1. BeAs2 (C2/c), holes: r2SCAN + SOC (remark: The undoped crystal's own electrons and holes change the coefficient by 10 μV/K or more up to 10¹⁸ per cm³ at 600 K and up to 10¹⁹ at 900 K, and the second set's often at heavier doping and lower temperature too. Those values hang on the gap, and on giving electrons and holes the same relaxation time. r2SCAN usually makes a gap too narrow. HSE06 gives these bands a gap of 0.92 eV) 900 K Seebeck coefficient when doped to 1e+18 carriers per cubic centimeter 98 uV/K, 900 K Seebeck coefficient when doped to 1e+19 carriers per cubic centimeter 339 uV/K, 900 K Seebeck coefficient when doped to 1e+20 carriers per cubic centimeter 225 uV/K, 900 K Seebeck coefficient when doped to 1e+21 carriers per cubic centimeter 93 uV/K
2. ZnBeTe2 (Pmn2_1), conduction-band electrons: HSE06 + SOC 900 K Seebeck coefficient when doped to 1e+18 carriers per cubic centimeter -648 uV/K, 900 K Seebeck coefficient when doped to 1e+19 carriers per cubic centimeter -452 uV/K, 900 K Seebeck coefficient when doped to 1e+20 carriers per cubic centimeter -267 uV/K, 900 K Seebeck coefficient when doped to 1e+21 carriers per cubic centimeter -129 uV/K
3. BaPd(PO4)2 (C2/m), mobile holes (h⁺): r2SCAN + SOC (remark: The undoped crystal's own electrons and holes change the coefficient by 10 μV/K or more up to 10¹⁸ per cm³ at 900 K, and the second set's often at heavier doping and lower temperature too. Those values hang on the gap, and on giving electrons and holes the same relaxation time. r2SCAN usually makes a gap too narrow. HSE06 gives these bands a gap of 2.62 eV) 900 K Seebeck coefficient when doped to 1e+18 carriers per cubic centimeter 600 uV/K, 900 K Seebeck coefficient when doped to 1e+19 carriers per cubic centimeter 574 uV/K, 900 K Seebeck coefficient when doped to 1e+20 carriers per cubic centimeter 378 uV/K, 900 K Seebeck coefficient when doped to 1e+21 carriers per cubic centimeter 176 uV/K
4. CuInTeS (R3m), mobile holes (h⁺): r2SCAN + SOC (remark: The undoped crystal's own electrons and holes change the coefficient by 10 μV/K or more up to 10²¹ per cm³ at 300 K, up to 10²¹ at 600 K and up to 10²¹ at 900 K, and the second set's often at heavier doping and lower temperature too. Those values, of which some even have their sign reversed, hang on the overlap, and on giving electrons and holes the same relaxation time. r2SCAN can close a real gap. HSE06 gives these bands no gap) 900 K Seebeck coefficient when doped to 1e+18 carriers per cubic centimeter -36 uV/K, 900 K Seebeck coefficient when doped to 1e+19 carriers per cubic centimeter -36 uV/K, 900 K Seebeck coefficient when doped to 1e+20 carriers per cubic centimeter -32 uV/K, 900 K Seebeck coefficient when doped to 1e+21 carriers per cubic centimeter 21 uV/K
5. HgCd2Te2Se (Cmc2_1), conduction-band electrons: r2SCAN + SOC (remark: The undoped crystal's own electrons and holes change the coefficient by 10 μV/K or more up to 10¹⁸ per cm³ at 900 K, and the second set's often at heavier doping and lower temperature too. Those values hang on the gap, and on giving electrons and holes the same relaxation time. r2SCAN usually makes a gap too narrow. HSE06 gives these bands a gap of 0.78 eV) 900 K Seebeck coefficient when doped to 1e+18 carriers per cubic centimeter -226 uV/K, 900 K Seebeck coefficient when doped to 1e+19 carriers per cubic centimeter -135 uV/K
6. K2AgTaS4 (Fddd), mobile holes (h⁺): r2SCAN + SOC 900 K Seebeck coefficient when doped to 1e+18 carriers per cubic centimeter 763 uV/K, 900 K Seebeck coefficient when doped to 1e+19 carriers per cubic centimeter 564 uV/K, 900 K Seebeck coefficient when doped to 1e+20 carriers per cubic centimeter 368 uV/K, 900 K Seebeck coefficient when doped to 1e+21 carriers per cubic centimeter 181 uV/K
7. PbFCl-type CaHCl (P4/nmm), mobile holes (h⁺): r2SCAN + SOC (remark: The holes are so heavy that they may hop rather than move in bands, which the calculation assumes) 900 K Seebeck coefficient when doped to 1e+18 carriers per cubic centimeter 815 uV/K, 900 K Seebeck coefficient when doped to 1e+19 carriers per cubic centimeter 617 uV/K, 900 K Seebeck coefficient when doped to 1e+20 carriers per cubic centimeter 418 uV/K, 900 K Seebeck coefficient when doped to 1e+21 carriers per cubic centimeter 217 uV/K
8. CaZnO2 (P3_121), mobile holes (h⁺): HSE06 + SOC (remark: The holes are so heavy that they may hop rather than move in bands, which the calculation assumes) 900 K Seebeck coefficient when doped to 1e+18 carriers per cubic centimeter 891 uV/K, 900 K Seebeck coefficient when doped to 1e+19 carriers per cubic centimeter 693 uV/K, 900 K Seebeck coefficient when doped to 1e+20 carriers per cubic centimeter 495 uV/K, 900 K Seebeck coefficient when doped to 1e+21 carriers per cubic centimeter 296 uV/K
9. CaMgO2 (Pnma), conduction-band electrons: HSE06 + SOC 900 K Seebeck coefficient when doped to 1e+18 carriers per cubic centimeter -530 uV/K, 900 K Seebeck coefficient when doped to 1e+19 carriers per cubic centimeter -334 uV/K, 900 K Seebeck coefficient when doped to 1e+20 carriers per cubic centimeter -156 uV/K
10. BeP2 (C2/c), conduction-band electrons: r2SCAN + SOC (remark: The undoped crystal's own electrons and holes change the coefficient by 10 μV/K or more up to 10¹⁸ per cm³ at 900 K, and the second set's often at heavier doping and lower temperature too. Those values hang on the gap, and on giving electrons and holes the same relaxation time. r2SCAN usually makes a gap too narrow. HSE06 gives these bands a gap of 1.53 eV) 900 K Seebeck coefficient when doped to 1e+18 carriers per cubic centimeter -605 uV/K, 900 K Seebeck coefficient when doped to 1e+19 carriers per cubic centimeter -492 uV/K, 900 K Seebeck coefficient when doped to 1e+20 carriers per cubic centimeter -298 uV/K, 900 K Seebeck coefficient when doped to 1e+21 carriers per cubic centimeter -127 uV/K
11. Ag2MgGeSe4 (I-4), conduction-band electrons: HSE06 + SOC 900 K Seebeck coefficient when doped to 1e+18 carriers per cubic centimeter -411 uV/K, 900 K Seebeck coefficient when doped to 1e+19 carriers per cubic centimeter -223 uV/K, 900 K Seebeck coefficient when doped to 1e+20 carriers per cubic centimeter -101 uV/K
12. Zn2Sn3O8 (C2/m), conduction-band electrons: HSE06 + SOC 900 K Seebeck coefficient when doped to 1e+18 carriers per cubic centimeter -465 uV/K, 900 K Seebeck coefficient when doped to 1e+19 carriers per cubic centimeter -271 uV/K, 900 K Seebeck coefficient when doped to 1e+20 carriers per cubic centimeter -106 uV/K
13. TmAgSi (P-62m), mobile holes (h⁺): HSE06 900 K Seebeck coefficient when doped to 1e+18 carriers per cubic centimeter -12 uV/K, 900 K Seebeck coefficient when doped to 1e+19 carriers per cubic centimeter -11 uV/K, 900 K Seebeck coefficient when doped to 1e+20 carriers per cubic centimeter -5 uV/K, 900 K Seebeck coefficient when doped to 1e+21 carriers per cubic centimeter 54 uV/K
14. ordered Ba0.5Sr1.5Si (Pmc2_1), conduction-band electrons: r2SCAN + SOC (remark: The undoped crystal's own electrons and holes change the coefficient by 10 μV/K or more up to 10¹⁸ per cm³ at 600 K and up to 10¹⁹ at 900 K, and the second set's often at heavier doping and lower temperature too. Those values hang on the gap, and on giving electrons and holes the same relaxation time. r2SCAN usually makes a gap too narrow. HSE06 gives these bands a gap of 0.56 eV) 900 K Seebeck coefficient when doped to 1e+18 carriers per cubic centimeter -148 uV/K, 900 K Seebeck coefficient when doped to 1e+19 carriers per cubic centimeter -219 uV/K, 900 K Seebeck coefficient when doped to 1e+20 carriers per cubic centimeter -146 uV/K, 900 K Seebeck coefficient when doped to 1e+21 carriers per cubic centimeter -84 uV/K
15. Al2Si2O7 (C2/c), conduction-band electrons: r2SCAN + SOC 900 K Seebeck coefficient when doped to 1e+18 carriers per cubic centimeter -531 uV/K, 900 K Seebeck coefficient when doped to 1e+19 carriers per cubic centimeter -334 uV/K, 900 K Seebeck coefficient when doped to 1e+20 carriers per cubic centimeter -153 uV/K
16. ZnS2O7 (P-1), conduction-band electrons: r2SCAN + SOC 900 K Seebeck coefficient when doped to 1e+18 carriers per cubic centimeter -562 uV/K, 900 K Seebeck coefficient when doped to 1e+19 carriers per cubic centimeter -365 uV/K, 900 K Seebeck coefficient when doped to 1e+20 carriers per cubic centimeter -179 uV/K
17. IrAsS4 (C2/m), mobile holes (h⁺): r2SCAN + SOC (remark: The undoped crystal's own electrons and holes change the coefficient by 10 μV/K or more up to 10¹⁹ per cm³ at 600 K and up to 10²⁰ at 900 K, and the second set's often at heavier doping and lower temperature too. Those values, of which some even have their sign reversed, hang on the gap, and on giving electrons and holes the same relaxation time. r2SCAN usually makes a gap too narrow. HSE06 gives these bands a gap of 0.91 eV) 900 K Seebeck coefficient when doped to 1e+18 carriers per cubic centimeter -97 uV/K, 900 K Seebeck coefficient when doped to 1e+19 carriers per cubic centimeter -21 uV/K, 900 K Seebeck coefficient when doped to 1e+20 carriers per cubic centimeter 326 uV/K, 900 K Seebeck coefficient when doped to 1e+21 carriers per cubic centimeter 197 uV/K
18. In4SiS4 (Cc), conduction-band electrons: r2SCAN + SOC (remark: The undoped crystal's own electrons and holes change the coefficient by 10 μV/K or more up to 10¹⁸ per cm³ at 900 K, and the second set's often at heavier doping and lower temperature too. Those values hang on the gap, and on giving electrons and holes the same relaxation time. r2SCAN usually makes a gap too narrow. HSE06 gives these bands a gap of 1.18 eV) 900 K Seebeck coefficient when doped to 1e+18 carriers per cubic centimeter -400 uV/K, 900 K Seebeck coefficient when doped to 1e+19 carriers per cubic centimeter -490 uV/K, 900 K Seebeck coefficient when doped to 1e+20 carriers per cubic centimeter -298 uV/K, 900 K Seebeck coefficient when doped to 1e+21 carriers per cubic centimeter -105 uV/K
19. α-quartz SiO2 (P3221), electrons: HSE06 + SOC 900 K Seebeck coefficient when doped to 1e+18 carriers per cubic centimeter -546 uV/K, 900 K Seebeck coefficient when doped to 1e+19 carriers per cubic centimeter -349 uV/K, 900 K Seebeck coefficient when doped to 1e+20 carriers per cubic centimeter -165 uV/K
20. SrYCuTe2Se (Cmcm), holes: r2SCAN + SOC (remark: The undoped crystal's own electrons and holes change the coefficient by 10 μV/K or more up to 10¹⁸ per cm³ at 900 K, and the second set's often at heavier doping and lower temperature too. Those values hang on the gap, and on giving electrons and holes the same relaxation time. r2SCAN usually makes a gap too narrow. HSE06 gives these bands a gap of 1.10 eV) 900 K Seebeck coefficient when doped to 1e+18 carriers per cubic centimeter 341 uV/K, 900 K Seebeck coefficient when doped to 1e+19 carriers per cubic centimeter 410 uV/K, 900 K Seebeck coefficient when doped to 1e+20 carriers per cubic centimeter 230 uV/K, 900 K Seebeck coefficient when doped to 1e+21 carriers per cubic centimeter 90 uV/K
21. CaHgSn (P6_3mc), mobile holes (h⁺): r2SCAN + SOC (remark: The undoped crystal's own electrons and holes change the coefficient by 10 μV/K or more up to 10²⁰ per cm³ at 300 K, up to 10²⁰ at 600 K and up to 10²⁰ at 900 K, and the second set's often at heavier doping and lower temperature too. Those values, of which some even have their sign reversed, hang on the overlap, and on giving electrons and holes the same relaxation time. r2SCAN can close a real gap. HSE06 gives these bands no gap) 900 K Seebeck coefficient when doped to 1e+18 carriers per cubic centimeter -63 uV/K, 900 K Seebeck coefficient when doped to 1e+19 carriers per cubic centimeter -62 uV/K, 900 K Seebeck coefficient when doped to 1e+20 carriers per cubic centimeter -49 uV/K, 900 K Seebeck coefficient when doped to 1e+21 carriers per cubic centimeter 40 uV/K
22. Lu2ZnO4 (C2/m), mobile holes (h⁺): r2SCAN + SOC 900 K Seebeck coefficient when doped to 1e+18 carriers per cubic centimeter 849 uV/K, 900 K Seebeck coefficient when doped to 1e+19 carriers per cubic centimeter 650 uV/K, 900 K Seebeck coefficient when doped to 1e+20 carriers per cubic centimeter 452 uV/K, 900 K Seebeck coefficient when doped to 1e+21 carriers per cubic centimeter 257 uV/K
23. Zn2VO3(PO4) (Cm), mobile holes (h⁺): HSE06 + SOC 900 K Seebeck coefficient when doped to 1e+18 carriers per cubic centimeter 745 uV/K, 900 K Seebeck coefficient when doped to 1e+19 carriers per cubic centimeter 547 uV/K, 900 K Seebeck coefficient when doped to 1e+20 carriers per cubic centimeter 351 uV/K, 900 K Seebeck coefficient when doped to 1e+21 carriers per cubic centimeter 174 uV/K
24. ZrSnF6 (P2/c), mobile holes (h⁺): HSE06 + SOC 900 K Seebeck coefficient when doped to 1e+18 carriers per cubic centimeter 742 uV/K, 900 K Seebeck coefficient when doped to 1e+19 carriers per cubic centimeter 544 uV/K, 900 K Seebeck coefficient when doped to 1e+20 carriers per cubic centimeter 348 uV/K, 900 K Seebeck coefficient when doped to 1e+21 carriers per cubic centimeter 167 uV/K